Simulation summary

HfZr2Se3S3 (space group P1); HSE06+D3(BJ); computed band gap: 0.99 eV
trigonal HfMoSi2C4 (space group #156), +2% (0001) biaxial strain; GGA-PBEsol; energy relative to the unstrained cell: 11.44 meV/atom; mean in-plane stress, positive in tension: 7.229 GPa
HfTa2 (space group P6/mmm); r²SCAN (remark: without LO-TO splitting); highest zone-center phonon: 150 cm⁻¹
hexagonal HfAu2 (space group #191); r²SCAN; density: 17.35 g/cm³; mean distance to the nearest neighbour: 2.764 Å; lattice constant a: 4.679 Å; lattice constant c: 2.890 Å; mean distance from the Au site to its 3 nearest neighbours: 2.701 Å
monoclinic LaSeO3Cl (space group #11); r2SCAN+D3(BJ)-ATM; volume: 23.3 Å³ per atom
orthorhombic GaCl (space group #63), ε_[001] = -0.8%, uniaxial; HSE06+D3(BJ) (remark: doubtful: it relaxed to a cell whose proportions differ from the given one's by over 8%); volume: 25.2 Å³ per atom
Fe3Si (space group Fm-3m), -2.4% uniaxial strain along [110]; HSE (remark: doubtful: the reference from which the result counts may be unsound); energy relative to the unstrained cell: -48.78 meV/atom; uniaxial stress, positive in tension: 7.359 GPa
Al4N3P (space group I-42m); HSE; computed smallest direct gap: 2.261 eV